Calculated properties

Calculations on a Zn atom (bonded to 4 O; 3.08 Å from the defect) at interstitial H (charge -1; as a hydroxyl; nearest metals Zn at 2.4 Å, Zn at 2.6 Å, Zn at 2.7 Å, Zn at 2.9 Å and Zn at 3.0 Å) in non-crystalline In-Zn oxide of metal composition In:Zn = 1:5 with HSE06 on r2SCAN geometries (remark: such values missed their lab check; a learned potential made the glass; it may ionize in a larger cell; metals trap two of the electrons, and in HSE06 such forms are almost never as stable as charge +1) yield a ⁶⁷Zn quadrupole coupling constant (C_Q) of -28.0 MHz.
Calculations on an ordered monolayer of the phosphonic acid C18H39O3P (R-PO(OH)2 → RPO3H* + H*, R = octadecyl, H* on a surface anion) on bare tetragonal SrTiO3(001), SrO-ended (molecular coverage 2.2 nm⁻², 2 per periodic cell) with rev-vdW-DF2 (remark: this kind of calculation missed its lab check; such changes were mostly too negative; protons moved, so the layer isn't quite the equation's product; includes a rearrangement of the surface) yield a work function shift relative to the uncoated surface, from the vacuum potential step in the absence of band bending of 1.93 eV.
With r2SCAN+rVV10//rev-vdW-DF2, we obtain for the reaction HCOOH* → CHOH* + O* on Ru(0001) precovered with 5.9 CH3 per nm² (1.02 nm² cell) (remark: the same calculation in rev-vdW-DF2 missed its lab check on clean surfaces' barriers) an activation energy from the adsorbed reactant of 0.89 eV and a transition-state destabilisation relative to the clean surface, both energies referenced to the gas (positive = less stable) of 0.55 eV.
With transition-state theory on RPBE//r2SCAN+rVV10, we obtain for the ligand transfer F* + Ga(CH3)3 → CH3* + GaF(CH3)2, which hands CH3 to a top Sn atom (originally bonded to 6 F) on SnF4(001) facet (lateral cell area of 1.65 nm²) (remark: r2SCAN+rVV10 missed its lab check on barriers) a log10 r (r in s⁻¹ per free site) from the gas phase at 1 Torr, 150 °C of -15.7, a log10 r (r in s⁻¹ per free site) from the gas phase at 1 Torr, 250 °C of -12.9 and a log10 r (r in s⁻¹ per free site) from the gas phase at 1 Torr, 350 °C of -10.9.
Calculations on Ti at the coincidence interface of Rh(111) with Ti(0001) (areal solute density 1/1.00 nm⁻², commensurate 16:13 surface cells, θ = 13.9°, ε(Ti) = 1.6%, 1.6%) with RPBE (remark: the same calculation in r2SCAN missed its lab check; an idealized interface, with no sites tried inside the Ti; the conductor would break within itself first) yield a Rice-Wang change in cleavage work per impurity atom (negative when embrittling), impurity left on the Rh side of the cleaved interface of -0.42 eV.
Calculations on gaseous Sn(OMe)2 (name: dimethoxotin) with binary-encounter-Bethe (BEB) theory on G0W0 levels//ωB97X-D3(BJ) (remark: this method missed its lab check) yield a maximum total electron-impact ionization cross section of 14.0 Å².
Calculations on the etch reaction LaF3(s) + 3 CF3COOH(g) → La(CF3COO)3(g) + 3 HF(g) of bulk LaF3 (P-3c1) with r2SCAN+rVV10 yield an energy of the overall reaction per atom removed of 4.20 eV.
Calculations on aqueous [Zr(C4H5NO4)(OH)2(H2O)2] (distorted pentagonal bipyramidal, singlet, ligand bound by 1 amine N and 2 carboxyl O; ligand, in any protonation state: L-aspartate) with B3LYP-D4/C-PCM with no outer waters yield a harmonic frequency of the highest-energy normal mode of 3831 cm⁻¹.
Calculations on the reaction SiH3CH3* → CH3* + SiH3* on Si-terminated PtSi(011) (axes b < a < c) precovered with 3.8 CH2CHCH2 per nm² (1.58 nm² cell) with optB88-vdW//rev-vdW-DF2 (remark: not checked against measurements) yield a reaction energy with each species adsorbed separately of -0.72 eV.
Calculations on Ge on the Si site next to a native O interstitial in α-quartz SiO2 (energetically preferred configuration in each charge state) with DD-r2SCAN (remark: the supercell may bias an open shell's anisotropy; not checked against measurements) yield a strain derivative of the defect formation energy, dE_f/dε, for biaxial tension in the (001) plane, q = -1, E_F at the VBM of -55 meV/%, a rate of change of the formation energy with uniaxial-stress tensile strain along [100], q = -1, Fermi energy at the valence band edge, lowest value over orientations of -35 meV/% and a maximum strain derivative of the defect formation energy over orientations, uniaxial tension along [100], charge state -1, Fermi level at the VBM of -8 meV/%.
Calculations on an O atom (of a hydroxyl; neighbours Ga at 1.84 Å (which has 4 O), Zn at 2.11 Å (5 O); H at 0.989 Å; 0.99 Å from the defect) at an O vacancy holding two H (charge +2; as one H on metal and a hydroxyl; the missing O was bonded to 2 Ga and 1 Zn; nearest metals Ga at 1.7 Å, Zn at 2.1 Å, Ga at 2.9 Å, Ga at 3.1 Å and Zn at 3.3 Å) in amorphous phase of In-Ga-Zn-O with 1:2:1 cation stoichiometry with HSE06 on r2SCAN geometries (remark: such values missed their lab check; a learned potential made the glass; includes a lasting rearrangement of the glass) yield a nuclear quadrupole coupling constant C_Q of ¹⁷O of 5.92 MHz and a quadrupolar asymmetry of 0.74.
Calculations on an O atom (neighbours Zn at 1.87 Å (which has 4 O), Zn at 1.95 Å (4 O), In at 2.03 Å (5 O)) in non-crystalline In-Zn oxide of metal composition In:Zn = 1:1 (undefected host, quenched structure no. 5, broadening width 1 eV, energies corrected to reproduce the experimental peak in ZnO) with LAK with a full core hole on r2SCAN geometries (remark: not checked against measurements; a learned potential made the glass) yield a X-ray absorption cross-section σ at O K-edge peak 1 of 4 of 0.83 Mb, an O K-edge XAS peak cross-section (peak 2 of 4) of 0.66 Mb, an absolute height of the 3rd of 4 oxygen K-edge absorption peaks of 0.55 Mb and an O K-edge XAS intensity at the top of peak 4 of 4 (as a cross section) of 0.43 Mb.